{"compound": "Ti3Nb2", "space_group": "I4/mmm", "system": "neutral H_i center, 25-atom cell", "method": "r2SCAN", "largest shift of a host atom [Å]": 0.184}